PBE predicts that ordered Cd0.75Zn0.25Se0.5Te0.5(11-20) (P3m1) (d_slab = 8.9 Å) has an ionization energy of 5.53 eV.

PBE gives PtNi3Si8 (P4/mmm) a density of states within about 0.4 eV of the Fermi level of 0.301 states/eV per atom.

AM05 predicts that maldonite (Au2Bi) has a density of states within about 0.4 eV of the Fermi level of 0.244 states/eV per atom.

PBE+D3(BJ) predicts that BiTaS2Se2 (Cm) has a density of states within about 0.2 eV of the Fermi level of 0.258 states/eV per atom.

LDA predicts that the (11-20) surface of Ga2AlAs2Sb (P3m1) (6.2 Å film) has an ionization energy of 5.24 eV.

rSCAN predicts that substitutional S on the N site (S(N)) in VN (P6_3/mmc) (dopant: S, 25%) has a density of states within about 0.4 eV of the Fermi level of 0.628 states/eV per atom.

PBEsol predicts that a nanosheet of BiSb3Se3Te3 (remark: doubtful) has an electron affinity of 4.39 eV.

PBEsol predicts that a neutral S vacancy defect (VS) (site 4 of 4) in NbWMo2S8 (Pmm2) (24 atoms per supercell) has a density of states within about 0.4 eV of the Fermi level of 0.236 states/eV per atom.

r2SCAN gives substitutional Br on the S site (BrS) (site 7 of 7) in ordered MoTaS3.5Se0.5 (P3m1) (site fraction 1/21) (remark: doubtful) a density of states within about 0.4 eV of the Fermi level of 0.291 states/eV per atom.

PBEsol predicts that TaWN2(100) (Imm2) (d_slab = 7.3 Å) has a density of states within about 0.2 eV of the Fermi level of 0.431 states/eV per atom.

WC predicts that CoPd2Ni(110) (Pmm2) (d_slab = 6.4 Å) has a work function of 5.04 eV.

rSCAN predicts that the (311) surface of Na2Te (Fm-3m) (8.7 Å film) has an electron affinity of 2.40 eV.